harmonic transition-state theory on RPBE//rev-vdW-DF2 predicts that the decomposition of HCOOH* to HCOO* + H* over Ir(211) in the presence of coadsorbed cyclopentadienyl (Cp) at 1.6 nm⁻² (1.82 nm² of surface per periodic cell) (remark: any barrier to entering the layer is left out) has a decadic logarithm of the reactive sticking coefficient at 300 °C in the absence of blocking by the layer of -1.0.